First-principles data

## wurtzite AlN [P63mc], Mg on Al's site next to a vacancy of N, charge +1, spin 1/2, about Cs symmetry, nucleus: Al with 4 N at 1.87 to 1.92 Å, 2.98 Å from the atom with the most spin, mean of 2 alike
HSE06 results
remark: the isotropic part lacks core polarization
principal ²⁷Al hyperfine value (smallest in size): 6.23 MHz
principal ²⁷Al hyperfine value (middle in size): 6.30 MHz
principal ²⁷Al hyperfine value (largest in size): 7.93 MHz